Computed values

Task: estimate the LDA result for a neutral S-on-Mo antisite in WMoS2Se2 in P-6m2 (24-atom cell) (remark: doubtful: the moment doesn't fit the electron count, so bands are partly filled on this k-mesh).
Answer: net magnetic moment of the simulation cell (spin only) 0.511 μB and maximum site-projected spin moment 0.105 μB